Computed values

Ta2Hf3CrN6 (C2/m)
functional: LDA
electronic DOS in a window of about ±0.4 eV centered on the Fermi energy: 0.397 states/eV per atom

Cd3SbBr3 (Pm), on the lattice of Cd3SbI3
functional: r²SCAN
mean nearest-neighbour distance: 2.740 angstrom
mean distance between the Br site and its first-shell neighbors: 2.821 angstrom

AlGa2N2P (P3m1)
functional: GGA-PBEsol
E_form: -0.57 eV atom⁻¹

Cr6AgSe8 (R-3), on the lattice of Mo6AgSe8
functional: HSE06
calculated band gap: 0.00 eV

Cu2CdO4 (I41/a)
functional: HSEsol
calculated minimum direct band gap: 1.607 eV

Co2Ag2Ir3 (Cm), -1.6% biaxial strain in the (001) plane
functional: HISS
calculated band gap: 0.00 eV

Hf2TaGe6 (C222)
functional: MACE-MPA-0 (machine-learned potential)
volume per atom: 17.2 A^3/atom

NbV2Sb (Ama2)
functional: PET-MAD-S 1.6 (machine-learned potential)
volume per atom: 16.1 A^3/atom